First-principles data

gas-phase dissociation TiCp(NH2)2 → Ti(NH2)2 + Cp by B2GP-PLYP-D3(BJ)//ωB97X-D3(BJ) (remark: not checked against measurements) → D_0 4.35 eV